Task: estimate the DD-PBE0 on HSE06 geometries result for S on N's site next to Zn on Al's site in wurtzite AlN (space group P63mc) (charge +1, spin 1/2, about Cs symmetry, nucleus: Al with 4 N at 1.89 to 1.91 Å, 1.91 Å from the atom with the most spin) (remark: the isotropic part lacks core polarization).
Answer: isotropic ²⁷Al hyperfine coupling a -21.8 MHz and axial ²⁷Al hyperfine coupling b (A∥ = a + 2b) 0.63 MHz